With WC, we obtain for ilmenite-type MnSnO3 (+2.25% shear strain between [11-20] and [0001]) (remark: not the ground state) a largest spin moment on one atom of 4.304 μB. With LDA, we obtain for rhombohedral MnBi2Se2Te2 in R3m (-1% biaxial strain in the (0001) plane) a largest spin moment on one atom of 4.614 μB. Calculations on orthorhombic MnNiGeO4 in Imma with PBE+U yield a largest spin moment on one atom of 4.600 μB. Calculations on orthorhombic SrPb2Cr3O9 in Fmm2 with r²SCAN yield a largest spin moment on one atom of 2.700 μB. With vdW-DF-cx, we obtain for hexagonal CsTiCl3 in P63/mmc (-1.5% biaxial strain in the (0001) plane) (remark: doubtful: the k-mesh, or the interpolation on it, may be too coarse) a largest spin moment on one atom of 0.981 μB. With r²SCAN, we obtain for KVH3 in Pm-3m a largest spin moment on one atom of 2.644 μB. Calculations on LiFeS2 in C2/m with r2SCAN+rVV10 yield a largest spin moment on one atom of 1.181 μB. Calculations on PbMn2GeO6 in P4mm with PBE yield a largest spin moment on one atom of 2.809 μB.